Calculated properties

Calculations on the (0 0 1) face of calcium ferrite-type In2O4Sr with DFT-r2SCAN yield an electron affinity χ from a semilocal functional of 3.43 eV and an ionisation potential from a semi-local functional of 6.02 eV. Calculations on the (2 2 1) face of monoclinic Co3Ir5 (space group C2/c, no. 15) with DFT-r2SCAN yield a vacuum work function of 5.1 eV. With DFT-r2SCAN, we obtain for tetragonal BiHfMg (space group I4/mmm, no. 139) a computed VBM–CBM gap of 0.0 eV. With DFT-r2SCAN, we obtain for orthorhombic BeO3Zn2 (space group Cmc21, no. 36) an ε_elec from r2SCAN of 3.71.